DFT results

Crystal  Space group  System  Functional  Remark  Result
ZrAuCu$_{4}$  F$\bar{4}$3m, No. 216  -1.6% biaxial strain in the (111) plane  HSE06  -  volume per atom 13.8 Å^3/atom
CsIF$_{6}$ (cesium hexafluoroiodate(V))  R$\bar{3}$, No. 148  -  r²SCAN+D3(BJ)-ATM  without LO-TO splitting  maximum zone-center phonon frequency (no LO-TO splitting) 566 1/cm
BaLaAu$_{2}$Zn$_{2}$  P$\bar{3}$m1, No. 164  -  r²SCAN  -  a-axis length 4.633 angstrom; lattice parameter c 8.286 angstrom; calculated density 8.636 g/cc; average distance from each atom to its closest neighbor 2.909 angstrom
Mg$_{3}$Rh$_{3}$In  R$\bar{3}$m, No. 166  -  PBEsol  -  bulk modulus K 114 GPa